First-principles data

[PET-MAD-S 1.6 (machine-learned potential)] Cr (Im-3m), -0.5% biaxial strain in the (001) plane: E_strain = 0.731 meV/atom, average in-plane stress (tensile positive) = -2.115 GPa
[PET-OMat-S (machine-learned potential)] Ti3GaC (Pm-3m, No. 221), +3% biaxial strain in the (001) plane, other dimensions held: E_strain = 27.62 meV/atom, average in-plane stress (tensile positive) = 9.564 GPa
[r2SCAN] AgGaS2 (P3m1, No. 156), +1.5% uniaxial strain along [11-20]: E_strain = 0.737 meV/atom, σ_uniaxial (tensile > 0) = 0.838 GPa
[rigid-ion Morse (force field)] zircon (ZrSiO4), +2% biaxial strain in the (110) plane, other dimensions held: E_strain = 14.40 meV/atom, average in-plane stress (tensile positive) = 10.06 GPa